amorphous InGaZnO4 of low density (4.75 g/cm³), O atom (bonded to 1 In and 2 Ga at 1.86 to 2.15 Å), defect-free, quenched sample 1; DFT-r2SCAN (remark: such values missed their lab check; a learned potential made the glass); ¹⁷O quadrupolar coupling constant C_Q 4.43 MHz; EFG tensor asymmetry 0.65